[LDA] Ni2GeSi in Pmm2, (110) surface, 6.8 Å film: density of states within about 0.2 eV of the Fermi level = 0.370 states/eV per atom
[PBEsol] PtNi5 in C2/m, (100) facet, slab thickness = 6.1 Å: density of states within about 0.2 eV of the Fermi level = 1.835 states/eV per atom, spin polarisation near the Fermi level = -79.52 %, largest spin moment on one atom = 0.815 μB
[LDA] TiSi (titanium monosilicide) in Cmmm, (100) facet, slab thickness = 9.0 Å: density of states within about 0.2 eV of the Fermi level = 0.788 states/eV per atom
[PBEsol] ordered NiSe0.5S0.5 in P-6m2: density of states within about 0.2 eV of the Fermi level = 0.660 states/eV per atom, mean Fermi velocity = 3.636 10⁵ m/s